Formula & Space group & Theory & Average surface energy γ$_{avg}$ of the Wulff particle [J/m^2] & Percentage of total facet area from the dominant form in the equilibrium morphology [%] & ECS flatness & Elongation of the Wulff shape & Equilibrium morphology sphericity & Energy of formation for a particle 5 nanometres in size [eV/atom] \\
\hline
N$_2$Zn$_3$ & R$\bar{3}$m & r²SCAN & 0.65 & 64 & 1.11 & 1 & 0.84 & 0.049 \\
Ni16CuSn3GePTeSe & I4mm & r²SCAN & 0.65 & 71 & 5.01 & 1 & 0.62 & -0.119 \\
CsTi30Ga9C18O6 & P-62m & r²SCAN & 0.62 & 76 & 5.72 & 1 & 0.57 & -1.135 \\
Hf$_2$KSe$_4$ & Cmcm & r2SCAN+rVV10 & 0.43 & 46 & 1.73 & 1.03 & 0.86 & -1.388 \\